Calculated properties

We ran LDA on r2SCAN+rVV10 geometries on Zr in place of Hf at the 180° domain wall on (100) in polar orthorhombic (Pca21) Hf0.5Zr0.5O2 (with the tetragonal pattern reversed and the polar layers in register, cations ordered in planes that alternate along c, charge 0, defect at (0, 0, 0) of the non-polar parent's cell, one defect per 51 Å² of wall) (remark: not checked against measurements) and found that its binding energy to the wall (positive if they attract) is 0.027 eV and its size of its energy difference between the two domains is 0.000 eV.
We ran r2SCAN on r2SCAN+rVV10 geometries on La impurity replacing Hf at the 180° DW on (100) in the polar o-phase (Pca2_1) of HfO2 (no sign change of the tetragonal X2⁻ mode, polar layers in register, net charge -1, defect at fractional position (0.5, 0, 0.5) of the nonpolar parent, wall area 51 Å² per defect) (remark: not checked against measurements; the fixed cell favours places midway through a step; uncorrected for its images' field, which can attract the wall) and found that its binding energy to the wall (positive if they attract) is 0.089 eV.
When Ta-site Nb at the (11-20) 180° domain boundary in R3c LiTaO3 (Y-type domain wall, defect charge 0, position (0.5, 0.5, 0.5) referred to the paraelectric parent's rhombohedral cell, one defect per 81 Å² in the wall plane) is calculated with LDA on r2SCAN+rVV10 geometries (remark: not checked against measurements), the binding energy to the wall (positive if they attract) is -0.004 eV and the size of its energy difference between the two domains is 0.001 eV.
We ran LDA on r2SCAN+rVV10 geometries on Si impurity replacing Zr at the 180° DW on (100) in the polar o-phase (Pca2_1) of ZrO2 (with the tetragonal pattern reversed and the polar layers in register, charge 0, defect at (0, 0, 0) of the non-polar parent's cell, one defect per 51 Å² of wall) (remark: not checked against measurements; the defect partly reverses its neighbours; the two domains differ here, though by symmetry they shouldn't; the wall slides freely from some places) and found that its binding energy to the wall (positive if they attract) is -0.135 eV.
When Sc replacing Al at the 180° (10-10) DW in wurtzite-phase AlN (zigzag inversion domain boundary (IDB*), charge state q = 0, one defect per 93 Å² of wall) is calculated with PBEsol on r2SCAN+rVV10 geometries (remark: not checked against measurements), the binding energy to the wall (positive if they attract) is 0.086 eV and the size of its energy difference between the two domains is 0.000 eV.
When Zr replacing Al at the 180° (11-20) DW in wurtzite-phase AlN (armchair IDB, q = +1, 107 Å² of boundary per defect) is calculated with PBEsol on r2SCAN+rVV10 geometries (remark: not checked against measurements; uncorrected for its images' field, which can attract the wall), the binding energy to the wall (positive if they attract) is 0.061 eV and the size of its energy difference between the two domains is 0.000 eV.
We ran HSE06 on r2SCAN+rVV10 geometries on Mg in place of Ti paired with a vacancy of O at the 180° domain wall on (100) in tetragonal PbTiO3 (with a and b clamped to SrTiO3, charge 0, defect at (0.5, 0.5, 0.5) and (0.5, 0, 0.5) of the non-polar parent's cell, one defect per 65 Å² of wall) (remark: not checked against measurements) and found that its binding energy to the wall (positive if they attract) is 0.536 eV and its size of its energy difference between the two domains is 0.001 eV.
When Ta in place of Ti at the head-to-tail 90° domain wall on (101) in tetragonal PbTiO3 (charge +1, defect at (0.5, 0.5, 0.5) of the non-polar parent's cell, one defect per 89 Å² of wall) is calculated with LDA on r2SCAN+rVV10 geometries (remark: not checked against measurements; the periodic cell distorts the wall's potential step; uncorrected for its images' field, which can attract the wall), the binding energy to the wall (positive if they attract) is 0.075 eV and the size of its energy difference between the two domains is 0.003 eV.
When Si impurity replacing Hf at the 180° DW on (010) in the polar o-phase (Pca2_1) of Hf0.5Zr0.5O2 (no reversal of the tetragonal pattern, no shift between polar layers, [001]-ordered alternating cation planes, defect charge 0 e, site (0, 0, 0) in the nonpolar parent cell, areal defect density on the wall 1/(53 Å²)) is calculated with r2SCAN+rVV10 (remark: not checked against measurements; the defect partly reverses its neighbours), the binding energy to the wall (positive if they attract) is 0.987 eV and the size of its energy difference between the two domains is 0.000 eV.
We ran r2SCAN on r2SCAN+rVV10 geometries on Gd impurity replacing Hf at the 180° DW on (100) in the polar o-phase (Pca2_1) of HfO2 (with the tetragonal pattern reversed and the polar layers in register, charge -1, defect at (0, 0, 0) of the non-polar parent's cell, one defect per 51 Å² of wall) (remark: not checked against measurements; uncorrected for its images' field, which can attract the wall) and found that its binding energy to the wall (positive if they attract) is 0.220 eV and its size of its energy difference between the two domains is 0.003 eV.
When a vacancy of N at the 180° domain wall on (11-20) in wurtzite AlN (the armchair inversion boundary, charge +3, one defect per 107 Å² of wall) is calculated with PBEsol on r2SCAN+rVV10 geometries (remark: not checked against measurements; uncorrected for its images' field, which can attract the wall), the binding energy to the wall (positive if they attract) is 0.313 eV and the size of its energy difference between the two domains is 0.000 eV.
We ran r2SCAN+rVV10 on Sc_Ga–Sc_Ga pair at the 180° (10-10) domain wall in wurtzite GaN (zigzag IDB* with a defect of charge 0 per 99 Å² of wall, located at (0.333, 0.667, 0) and (-0.333, 0.333, -0.5) in non-polar parent coordinates) (remark: not checked against measurements) and found that its binding energy to the wall (positive if they attract) is 0.237 eV and its size of its energy difference between the two domains is 0.000 eV.